{"formula": "RbPbP", "sg": "P63mc, no. 186", "case": "at the lattice parameters of RbPbAs", "xc": "rSCAN", "computed lowest direct bandgap [eV]": 0.896}